Calculated properties

compound; symmetry; system; functional; remark; result
SnS2; R-3m; at 600 K; r²SCAN+rVV10; -; "lattice contribution to the thermal conductivity along a within one grain of size 100 nm 5.3 W/mK; b-axis lattice thermal conductivity of a single 100 nm grain 5.3 W/mK; lattice thermal conductivity along the c axis within a single 100 nm grain 0.61 W/mK"
ZnCo3F8; C222; -; r²SCAN+U and HSE06; -; ωLO,max 512 cm^-1
KNaZnO2; C2/c; -; r²SCAN; -; "root mean square displacement (RMSD) of K along the crystallographic a axis at 298 K 0.179 Å; K rms displacement from equilibrium along b, ⟨u_b²⟩^(1/2), at 298 K 0.171 Å; u_rms,∥c(K, 298 K) 0.149 Å; root mean square displacement (RMSD) of Na along the crystallographic a axis at 298 K 0.105 Å; Na rms displacement from equilibrium along b, ⟨u_b²⟩^(1/2), at 298 K 0.113 Å; u_rms,∥c(Na, 298 K) 0.131 Å"
Ba6BiP3; P21/m; electron transport; r²SCAN + SOC; The undoped crystal's own electrons and holes change the coefficient by 10 μV/K or more up to 10¹⁸ per cm³ at 600 K and up to 10¹⁹ at 900 K, and the second set's often at heavier doping and lower temperature too. Those values, of which some even have their sign reversed, hang on the gap, and on giving electrons and holes the same relaxation time. r2SCAN usually makes a gap too narrow. HSE06 gives these bands a gap of 0.78 eV; "thermopower at 900 K for a doping level of 1e+18 cm⁻³ 121 uV/K; thermopower at 900 K for a doping level of 1e+19 cm⁻³ -152 uV/K; thermopower at 900 K for a doping level of 1e+20 cm⁻³ -285 uV/K; thermopower at 900 K for a doping level of 1e+21 cm⁻³ -110 uV/K"